DFT results

Compound; Symmetry; Method; Result
C₁₂H₁₂Dy₂N₂O₁₆; P1̄; r2SCAN+rVV10; "C11 55.5 GPa; C12 35.3 GPa; C13 36.6 GPa; C22 66.6 GPa; C23 34.1 GPa; C33 56.8 GPa"
Sc₃IrIn₃Sn₂; P6̄2m; r2SCAN; "C11 138 GPa; C12 62.3 GPa; C13 49.1 GPa; C33 140 GPa; C44 49.8 GPa"
Mn3(P2O7)2; P-1; r2SCAN+U; "C45 13.4 GPa; C46 5.5 GPa; C56 10.4 GPa"
CuRhVS₄; Imma; r2SCAN; "C11 157 GPa; C12 79.7 GPa; C13 72.5 GPa; C22 184 GPa; C23 91.1 GPa; C33 169 GPa"
Ba₅SrS₆; C2/m; r2SCAN+rVV10; C46 12.2 GPa
V₃SiC; Cmcm; r2SCAN; "C11 364 GPa; C12 190 GPa; C13 148 GPa; C22 298 GPa; C23 142 GPa; C33 468 GPa"
EuPdSn; Pnma; r2SCAN; "C11 105 GPa; C12 39.2 GPa; C13 56.4 GPa; C22 125 GPa; C23 68.3 GPa; C33 107 GPa"
Co2SnGe; P21/c; r2SCAN; C46 -1.4 GPa
C6H3Li2N3O7; P21; r2SCAN+rVV10; "C11 35.2 GPa; C12 11.6 GPa; C13 23.2 GPa; C22 31.7 GPa; C23 9.5 GPa; C33 29.6 GPa"
molybdenum difluoride dioxide (MoO₂F₂); Cmcm; r2SCAN+rVV10; "C44 24.8 GPa; C55 28.2 GPa; C66 36.6 GPa"
Mg₂Ni₃Si₂; Pmma; r2SCAN; "C44 59.8 GPa; C55 41.1 GPa; C66 83.1 GPa"
Ru₅CuGa₆; Immm; r2SCAN; "C44 107 GPa; C55 86.0 GPa; C66 96.7 GPa"
cesium hexafluorouranate(V) (CsUF₆); R3̄; r2SCAN+U; C15 -0.4 GPa
Pt₄CuZn₃; I4/mmm; r2SCAN; "C11 279 GPa; C12 161 GPa; C13 179 GPa; C33 219 GPa; C44 90.2 GPa; C66 103 GPa"
C₁₂H₂₈Br₁₂Cu₆N₄Pb; R3̄; r2SCAN+rVV10; C15 -0.8 GPa
Ca3Ga2Al3; P63/mmc; r2SCAN; "C11 106 GPa; C12 24.4 GPa; C13 27.4 GPa; C33 103 GPa; C44 27.8 GPa"